First-principles data

Ti₂Si₂O₇ [C2/m, monoclinic] (compare: mixture) was studied in BEEF-vdW against the same mixture relaxed again (remark: relaxed again into space group P-1), where its BEEF-vdW energy relative to the mixture of competing phases equals 69 meV per atom.